According to HSE06-D3(BJ)//r2SCAN+rVV10, the ligand transfer F* + TiCl4 → Cl* + TiFCl3, which hands Cl to a top Sn atom (originally bonded to 5 O and 1 F) on rutile-structured SnO2(110) after surface fluorination to 9.3 F/nm² (1.29 nm² cell) (remark: r2SCAN+rVV10 missed its lab check on barriers; a higher saddle may lie on the way; a more strongly bound state lies off this path; sensitive to the slab's thickness) has an overall activation barrier including product desorption (maximum energy increase from any state to a subsequent one) of 0.55 eV.
According to HSE06 on r2SCAN geometries, a Ga atom (bonded to 4 O at 1.83 to 1.92 Å) (the lower in coupling of 2 such) in amorphous GaZnO_x (Ga/Zn = 1/1) (defect-free, quenched sample 5) (remark: such values missed their lab check; a learned potential made the glass) has a ⁷¹Ga quadrupole coupling constant (C_Q) of 13.3 MHz.
At the RPBE//rev-vdW-DF2 level, SiFCH3(ads) → CH3(ads) + SiF(ads) on mixed-terminated (Co/Si) CoSi2(110) shows a transition-state energy relative to the adsorbed reactant of 0.96 eV.
According to r²SCAN, ZrO2 in the polar orthorhombic Pca2_1 phase (clamped to the polar phase's (011) plane at +2% biaxial strain, in its own lowest orientation) (remark: not checked against measurements) has a shortest pseudocubic lattice parameter of 5.079 angstrom, an intermediate pseudocubic lattice parameter of 5.117 angstrom and a length of the longest pseudocubic cell edge of 5.392 angstrom.
According to LDA on PBEsol geometries, amorphous Ru36Al24N40 (melt-quenched) (remark: some light atoms bonded to each other; its elements have begun to separate, so it may depend on the cell's size; a learned potential made the glass) has an electronic density of states at the Fermi energy of 0.47 states/(eV atom).
According to HSE, (V_N + O) near the interface of polar-oriented GaN with overlying Si3N4 (1.4 Å into the GaN from interface 1, the Ga face, (0001), of GaN against Si3N4) (remark: one site in one model; one charge is only metastable; this method missed its lab check) has a +1/-1 CTL relative to the GaN VBM of 3.79 eV.
At the r2SCAN+rVV10//rev-vdW-DF2 level, N2H4 adsorbed on the (110) face of molybdenum with an existing adlayer of 2.3 EtCp/nm² (1.75 nm² cell) (remark: the same calculation in rev-vdW-DF2 missed its lab check on clean surfaces) shows an adsorption energy E_ads (negative = bound) of -1.13 eV.
At the HSE06 on r2SCAN+rVV10 geometries level, polar orthorhombic Hf0.5Zr0.5O2 (space group 29) with a cation-site Ce fraction of 12.5% ((001) film at -2% biaxial strain, one quasi-random Hf14Zr14Ce4O64 cell, uniform polarization reversal through the tetragonal structure) shows a theoretical band gap E_g (at the transition state) of 4.08 eV.
At the r2SCAN+rVV10//rev-vdW-DF2 level, the bond-breaking step that turns adsorbed CH3C(CH3)NH into adsorbed CH3C(CH2)NH plus hydrogen adatom on Hf/N-terminated HfN(100) (remark: the same calculation in rev-vdW-DF2 missed its lab check; the barrier may be far too high, as the path may not begin at the reactant's lowest pose) shows a transition-state energy relative to the adsorbed reactant of 1.19 eV and an E_a,app (from the gas-phase reactant) of -1.04 eV.
According to GGA-PBEsol, randomly placed B atoms on N sites in TiN (Fm-3m) (12.0 per 100 lattice sites, or 24% of the N sites) has a typical spacing from one boron atom to the closest other boron atom of 3.01 angstrom, a typical distance d(B–N) to the closest N atom of 3.01 angstrom, a typical distance d(B–Ti) to the closest Ti atom of 2.14 angstrom, a typical spacing from one nitrogen atom to the closest other nitrogen atom of 2.98 angstrom, a typical distance d(N–Ti) to the closest Ti atom of 2.11 angstrom and a typical spacing from one titanium atom to the closest other titanium atom of 2.97 angstrom.
According to G0W0@ωB97X-D3(BJ)//ωB97X-D3(BJ), gaseous TaClBr (name: bromochlorotantalum) (remark: not checked against measurements; a ground state's spin is unsure) has a binding energy of occupied level 7, counted from the highest, with levels of like energy grouped of 23.8 eV and a binding energy of occupied level 8, counted from the highest, with levels of like energy grouped of 24.9 eV.
At the HISS level, Na on Al's site in wurtzite AlN (P63mc) (net spin 2 μB at charge 0 and 1 μB at charge -1, in a metastable form at charge -1) (remark: such barriers missed their lab check, and real ones can be far lower) shows a non-radiative hole-capture barrier by Marcus theory, starting from charge state -1 of 0.26 eV.
At the r2SCAN ΔSCF on HSE06 geometries level, an added F atom (bonded to 1 Si at 1.58 Å; 3.9 Å into the amorphous Si4O5N2 from the interface) at an O vacancy with added F (charge 0; spin moment 1 μB; 2.1 Å into the amorphous Si4O5N2 from the interface) in a stack of Si4O5N2 on Si(001) (remark: atoms' shifts narrowly missed their lab check; one small model of the interface; the mean of any spin-split line) shows a F 1s BE (vs. Si VBM, calibrated to one measured peak) of 686.30 eV.
According to ωB97M-V/SMD//B3LYP-D4, the cleavage of the Sn–O bond in the tin-oxo resist model cluster Sn(OH)3-OSn(OH)2CH3 by aqueous H3PO4 (3 further explicit waters, etchant at 1 mol/L, a path on which the metal first binds the new group) (remark: this method missed its lab check; no saddle was found, so a constrained structure stands in for it; includes the metal's uptake of water; the metal may hold too few waters; forms with a further bridge, which can be much lower, were left out) has a Gibbs free energy of TS2 (Sn–O bond cleavage) relative to the separated reactants at 25 °C of -42.9 kJ mol⁻¹.
According to ωB97M-V//r2SCAN+rVV10, the reaction Hf(Me2amd)* + F* + H(Me2amd)(g) → Hf(Me2amd)2* + HF(g) (Me2amd = N,N'-dimethylacetamidinate) at a top Hf atom (originally bonded to 6 F) on HfF4(-111) surface (1.78 nm² cell) (remark: not checked against measurements) has a reaction energy of the ligand's uptake of -0.11 eV.
According to ωB97M-V/SMD//B3LYP-D4, the cleavage of the Ti–O bond by aqueous HF2⁻ in the Ti(OH)3-OTi(OH)3 cluster model of TiO2 (1 further explicit water, etchant at 1 mol/L, a path on which the metal first binds the new group) (remark: this method missed its lab check; the metal has fewer neighbors than in many solids, so may react far more easily than its film; the metal may hold too few waters; with so few waters the barrier may be far off; ωB97M-V's barriers on metals are below measured ones; forms with a further bridge, which can be much lower, were left out) has a Gibbs energy of activation at 25 °C taken as the largest increase from the reactants or any preceding minimum of 44.3 kJ mol⁻¹ and a log10(k_Eyring/s⁻¹) per bond at 25 °C with 1 mol/L etchant of 5.0.
At the rev-vdW-DF2 level, Ir(hfac)(ads) + H(ads) → Ir(ads) + Hhfac(ads) on Ir(100) (Hhfac: hexafluoroacetylacetone (enol), hfac: hexafluoroacetylacetonate) (remark: this method puts whole depositions too far uphill) shows a reaction energy with each species adsorbed separately of -0.02 eV.
At the harmonic transition-state theory on r2SCAN+rVV10//rev-vdW-DF2 level, the dissociation of adsorbed SiCl4 into adsorbed SiCl3 and Cl on Br-covered, Si-terminated tetragonal MoSi2(112) (6.5 Br nm⁻²) (1.24 nm² cell) (remark: the same calculation in rev-vdW-DF2 missed its lab check on clean surfaces' barriers; the surface itself rearranges; the layer has a lower arrangement that the search missed; the layer rearranges into a higher form than its reference, and a lower one may exist; may be too fast, as any rise to the separated fragments isn't counted) shows a log10(k_1/s⁻¹), forward step, T = 200 °C of -10.0, a log10(k_1/s⁻¹), forward step, T = 300 °C of -6.2 and a log10(k_1/s⁻¹), forward step, T = 400 °C of -3.6.
According to ωB97M-V//ωB97X-D3(BJ), gaseous Ti(NMe2)3(OSiH3) (name: tris(dimethylamido)(siloxo)titanium) has a weight of N-centered 2p orbitals in the vertical-ionization hole orbital of 67 %, a weight of H-centered 1s orbitals in the vertical-ionization hole orbital of 17 %, a weight of Ti-centered 3d orbitals in the vertical-ionization hole orbital of 10 % and an RMS radius of the orbital vacated by vertical ionization of 1.6 angstrom.
According to rev-vdW-DF2 with HSE06 band edges, an Al substitutional on La (AlLa) in hexagonal La2O3 (with the pure elements as reservoirs) (remark: not checked against measurements) has a formation energy with the Fermi level at midgap of 1.99 eV and a favoured charge state with the Fermi energy at the middle of the band gap of 0.00 e.
At the r²SCAN level, substitutional W on Al sites at the Σ3 (111)[1-10] STGB in CsCl-structured NiAl (1.76 solute atoms per nm²) shows a minimum W-Ni internuclear distance of 2.57 angstrom, a minimum W-Al internuclear distance of 2.94 angstrom, a Bader charge of the W solute of 0.54 e and an expansion normal to the boundary relative to the clean boundary of 0.03 angstrom.
At the r2SCAN with a full core hole level, an O atom (neighbours Ga at 1.82 Å (which has 5 O), Zn at 1.91 Å (4 O), Zn at 1.93 Å (5 O)) in a-InGaZnO (In:Ga:Zn = 3:2:1) (defect-free, quenched sample 4, 1 eV broadening, energy scale calibrated to ZnO's measured peak) (remark: such values missed their lab check; a learned potential made the glass) shows a photon energy at which the O K-edge absorption cross section first reaches 0.25 Mb of 532.52 eV, an O K-edge XAS centroid (528–548 eV) of 538.75 eV, an O K-edge XAS peak position (1st of 3 peaks) of 534.9 eV, an energy position of oxygen K-edge XANES peak 2 of 3 of 540.4 eV and an O K-edge absorption peak energy (3rd of 3 peaks) of 544.4 eV.
At the r2SCAN on r2SCAN+rVV10 geometries level, an O atom (in C4H10AlO; bonded to C and Al; accepting 2 H bonds from O) of the adsorbed product of the step O-H* + AlMe2(OiPr) → O-AlMe(OiPr)* + CH4 on amorphous SiO2 bearing 4.1 OH groups per square nanometer (coverage 0.69 per nm²) (remark: one small patch, and a learned potential made the glass; the surface is metastable, as it has a lower form; the product may have lower forms) shows a Bader charge on O in the ground state of -1.36 e, a Bader charge of O with the core hole (hole charge included) of -0.79 e and a gain in QTAIM electron population of the adsorbate due to the core hole (exaggerates the charge transfer) of 0.13.
According to HSE06-D3(BJ)//r2SCAN+rVV10, the etch step (*Si)(*SiF)2SiF + F2(g) → (*SiF)2SiF2 + *SiF (F2 breaking the Si-Si back bond) on Si(110), with one F on each top Si atom (1.25 nm² cell) (remark: its k-points omit Γ, so the gap may be too wide) has a theoretical gap between the highest occupied and lowest unoccupied levels of the thin slab before reaction, including surface states of 2.43 eV, a vacuum-referenced highest occupied eigenvalue of the slab prior to the step of -7.38 eV, a lowest unoccupied orbital energy of the initial slab on the absolute vacuum scale of -4.95 eV, a theoretical thin-slab band gap including surface states after the reaction step and removal of any gaseous product of 2.47 eV, a slab HOMO energy vs. vacuum after reaction, with any gas-phase product removed of -7.46 eV and a position of the slab's lowest empty electronic level after the step and loss of any gaseous product (vacuum level set to zero) of -5.00 eV.